According to r²SCAN+rVV10, polar orthorhombic (Pca21) Hf0.5Zr0.5O2 with La on 12.5% of the cation sites, Ge on 6.25% of the cation sites and compensating vacancies on 3.12% of the O sites (stress-free, one quasi-random Hf13Zr13La4Ge2O62 cell, single domain, axis 1 the long one and 3 along the polarization as counted from fluorite) (remark: not checked against measurements) has a stiffness coefficient C44 of 56 GPa, a stiffness coefficient C55 of 50 GPa and a stiffness coefficient C66 of 83 GPa. At the optB88-vdW//r²SCAN+rVV10 level, the reaction N-H* + MoO2Cl2 → N-MoO2Cl* + HCl at a full inhibitor layer of dichlorodimethylsilane (bound by SiMe2Cl2 + H* → SiC2H6Cl* + HCl; 2.6 per nm²), less one molecule per cell, on NH2/NH-terminated amorphous Si3N4 (4.3 NH2/nm², 4.3 NH/nm²) (1.16 nm² supercell) (remark: not checked against measurements; from a constrained structure, not a true saddle; its edge-sharing tetrahedra may be unusually reactive; one patch of a glass that a learned potential made; the products lie above the transition state; the slab has a lower form) shows an apparent activation energy relative to the separated reactants of -0.60 eV. According to r²SCAN+rVV10, a C atom (in C3H8AlO2; bonded to H, O and 2 C) of the adsorbed product of the step O-AlMe(OiPr)* + H2O → O-Al(OH)(OiPr)* + CH4 (earlier: AlMe2(OiPr) monomer binds at O-H and loses Me as CH4) on α-cristobalite SiO2(101) with 4.9 Q³ silanols/nm² (coverage 0.61 × 10¹⁴ cm⁻²) (remark: the product may have lower forms) has an interatomic distance between bonded C and H atoms of 1.10 Å, an interatomic distance between bonded C and O atoms of 1.44 Å, a bonded C–C distance of 1.52 Å and a z − z(top heavy atom of the adsorbate-free surface) of 2.2 Å. According to rev-vdW-DF2, Cl substituting for Si at the coincidence interface of Pnma NiSi(010) with two sheets of graphene (one solute atom per 1.13 nm², matched at 4:21 surface cells, rotated by 12.6°, graphene strained by 2.4% and 1%) (remark: the same calculation in r2SCAN missed its lab check; an idealized interface, with no sites tried inside the graphene) has a Rice-Wang change in work of separation per solute atom, solute on the NiSi fracture surface (negative if embrittling) of -0.54 eV. According to r²SCAN+rVV10//rev-vdW-DF2, CH3Br adsorbed on Al-terminated Al3Ti(110) (remark: the same calculation in rev-vdW-DF2 missed its lab check on binding energies) has a harmonic ΔG_ads at 200 °C, 10 Pa of 0.68 eV, a harmonic ΔG_ads at 300 °C, 10 Pa of 0.89 eV and a harmonic ΔG_ads at 400 °C, 10 Pa of 1.09 eV. According to r²SCAN+rVV10, an unsupported ultrathin film of rutile-phase SnO2 (P42/mnm) consisting of 4 cation planes parallel to (101) (pristine surface) (remark: not checked against measurements) has a mean Bader charge of the cations in cation layer 1, counted inward from the surface and averaged over the two faces of 2.47 e and a mean Bader charge of the cations in cation layer 2, counted inward from the surface and averaged over the two faces of 2.59 e. At the r²SCAN-D4//ωB97X-D3(BJ) level, the gas-phase dissociation Ru(allyl)(CO)3 → Ru(CO)3 + allyl (remark: not checked against measurements) shows a D_0 of 2.52 eV. According to transition-state theory on rev-vdW-DF2//r²SCAN+rVV10, the reaction NH2* + AcOH → OAc* + NH3 (AcOH = acetic acid) on (3 NH2 + 1 NH3) per 4 top Al atoms on AlN(0001) (cell footprint 1.00 nm², gas pressure set to 10 Pa) (remark: this method missed its lab check on sticking probabilities; a lower path may exist; the polar slab has an unscreened field; with estimated vibrations) has a base-10 logarithm of the per-site net rate in s⁻¹ at 150 °C, assuming no competing reactions of -28.6, a base-10 logarithm of the per-site net rate in s⁻¹ at 250 °C, assuming no competing reactions of -23.1, a base-10 logarithm of the per-site net rate in s⁻¹ at 350 °C, assuming no competing reactions of -19.4 and a base-10 logarithm of the per-site net rate in s⁻¹ at 450 °C, assuming no competing reactions of -16.7. According to r²SCAN+rVV10, the reaction P (adatom) + As (top layer) → P (top layer) + As (adatom) (an adatom's exchange into the top layer) on bare InAs(110) (1.57 nm² surface cell) (remark: not checked against measurements; a lower path may exist) has an activation energy barrier (E_a) of 0.53 eV, a barrier for the reverse reaction of 0.53 eV and an overall reaction barrier, maximum energy rise from any state to a subsequent state of 0.53 eV. According to r²SCAN, a Ga atom (bonded to 4 O; 2.87 Å from the defect) at an O vacancy holding one H (charge +1; as H on metal; the missing O was bonded to 1 In, 2 Ga and 1 Zn; nearest metals Zn at 1.9 Å, In at 2.0 Å, Ga at 2.4 Å, Ga at 2.9 Å and Ga at 3.2 Å) in a-In–Ga–Zn–O with cation ratio In:Ga:Zn = 1:2:1 (remark: not checked against measurements; a learned potential made the glass; includes a lasting rearrangement of the glass; without the cell's charged background, about 0.2 eV higher per unit of positive charge; with the core hole its sign may differ) has a Ga 1s binding energy shift in the initial-state approximation, relative to the Ga mean in the pristine film of -0.08 eV and a ΔE_B(Ga 1s, initial state) with respect to the same site in the defect-free cell of 0.12 eV. At the detailed balance with unit sticking on rev-vdW-DF2 level, MeCpH adsorbed on Ir(111) (MeCpH: 1-methylcyclopentadiene) (remark: this method missed its lab check on binding energies) shows a desorption rate constant at 200 °C, log10(k/s⁻¹) of -7.0, a desorption rate constant at 300 °C, log10(k/s⁻¹) of -2.4 and a desorption rate constant at 400 °C, log10(k/s⁻¹) of 0.7. At the r²SCAN+rVV10 level, a top Ti atom (originally bonded to 5 O) carrying 3 OCH3 (the surface has 3 H on its O atoms) on bare rutile TiO2(110) (1.15 nm² cell) (remark: a state may be metastable; sensitive to the slab's thickness) shows a QTAIM charge of the Ti atom of 2.33 e, a total Bader charge of the ligands of -1.65 e, an outward atomic displacement of Ti of 2.18 Å, a shortest Ti–surface bond length of 1.97 Å and a remaining back-bond count of the Ti atom to the surface of 3. At the rev-vdW-DF2 level, atomic H adsorbed on Ru/Si-terminated CsCl-type RuSi(110) shows a net atoms-in-molecules (AIM) charge of the adsorbate of -0.15 e, a work-function difference between the surface with and without the adsorbate, one adsorbate per 0.97 nm² of 0.03 eV and an upper end of the adsorbate's harmonic vibrational spectrum of 1854 cm-1. At the rev-vdW-DF2 level, BH adsorbed on Co(0001) (remark: this method missed its lab check) shows a ΔE_form (ref. BH3(g) and H2(g)) of -1.26 eV. According to DD-RSH-CAM, Mg on the B site (Mg_B) in c-boron nitride (remark: this method missed its lab check on levels) has a ZPL energy for electron capture by the 0 charge state of 5.33 eV, a reorganisation energy λ for electron capture by a centre of charge 0 of 0.54 eV, an average phonon energy for electron capture in charge state 0 of 137 meV, a lower-bound Huang-Rhys factor for capture of an electron by the defect with charge 0 of 3.9, a classical energy barrier to non-radiative electron capture by the defect in charge state 0 of 10.68 eV and an emission peak energy for radiative electron capture in charge state 0 of 4.79 eV. According to scalar-relativistic CCSD(T), a single gas-phase pair of neutral Ne and Bi atoms (pair energy minus the sum of the isolated-atom energies, lowest state found) (remark: not checked against measurements; lacks spin-orbit coupling, which matters here) has an interaction energy ΔE_int at 1.5 Å of 13.45 eV, an interaction energy ΔE_int at 1.6 Å of 9.302 eV, an interaction energy ΔE_int at 1.8 Å of 4.862 eV, an interaction energy ΔE_int at 2 Å of 2.918 eV, an interaction energy ΔE_int at 2.2 Å of 1.602 eV and an interaction energy ΔE_int at 2.4 Å of 0.879 eV.